Calculated properties

At the DFT-r2SCAN level, Se at the Cu/TiN coincidence phase boundary with (111) planes facing each other and N-terminated TiN (solute coverage 1 atom per 0.66 nm², 4:3 coincidence cell, 30° rotation, TiN strained -2.4% and -2.4%) (remark: not checked against measurements; an idealized interface, with no sites tried inside the TiN) shows an E_seg,FS (solute, bulk Cu substitutional site to Cu fracture surface, negative if bound) of -2.35 eV.
At the DFT-r2SCAN level, W at the coincidence interface of Cu(111) with N-terminated WC-type TaN(0001) (one solute atom per 0.66 nm², matched at 4:3 surface cells, rotated by 30°, TaN strained by -0.6% and -0.6%) (remark: not checked against measurements; an idealized interface, with no sites tried inside the TaN; the two sides sheared, so it depends on the coverage; the fracture surfaces are metastable) shows an E_seg,FS (solute, bulk Cu substitutional site to Cu fracture surface, negative if bound) of 0.04 eV.
At the DFT-r2SCAN level, Ni at the coincidence interface of Cu(111) with Ta-terminated trigonal Ta2N(0001) (one solute atom per 0.72 nm², matched at 13:9 surface cells, rotated by 13.9°, Ta2N strained by -1.2% and -1.2%) (remark: not checked against measurements; an idealized interface, with no sites tried inside the Ta2N; the conductor would break within itself first) shows a ΔE_seg^s, bulk Cu substitutional site → Ta2N fracture surface (negative if segregation is favored) of -0.12 eV.
At the DFT-r2SCAN level, Y at the Σ9 (221)[1-10] symmetric tilt grain boundary in fcc Cu (one solute atom per 0.77 nm²) (remark: not checked against measurements) shows a free-surface segregation energy, ΔE_seg^FS, relative to substitutional solute in bulk Cu, for the lowest-energy site on either fracture surface (negative = segregation favored) of -1.96 eV.
At the DFT-r2SCAN level, Sn at the coincidence boundary between Cu (111) and W (110) (areal solute density 1/1.11 nm⁻², commensurate 10:8 surface cells, θ = 5.3°, ε(W) = -0.3%, -2.3%) (remark: not checked against measurements; an idealized interface, with no sites tried inside the W; the conductor would break within itself first) shows an E_seg,FS (solute, bulk Cu substitutional site to Cu fracture surface, negative if bound) of -1.52 eV.